We ran r2SCAN on GeIrS [P21/c] and found that its absolute value of the nuclear quadrupole coupling constant of sulfur is 2.75 MHz and its highest S NQR frequency is 1.51 MHz.